Calculated properties

formula & symmetry & functional & result \\
\hline
LaMnO$_3$ & No. 15 & r2SCAN+U & net magnetic moment μ 0.80 μB per atom \\
Li$_4$TlRuO$_6$ & No. 5 & r²SCAN & formation enthalpy -1.58 eV atom⁻¹ \\